Simulation summary

- SnZr<sub>2</sub>Se<sub>3</sub>Te<sub>3</sub> [Cm, #8]: r2SCAN density of states within about 0.2 eV of the Fermi energy 0.230 states/eV per atom
- RuRh2Pt [I-4m2], +1% uniaxial strain along [001]: r2SCAN density of states within about 0.2 eV of the Fermi energy 1.166 states/eV per atom, ⟨v<sub>F</sub>⟩ 4.625 10⁵ m/s, ΔE vs. the undeformed cell 1.347 meV/atom, axial stress under uniaxial loading (tensile positive) 3.235 GPa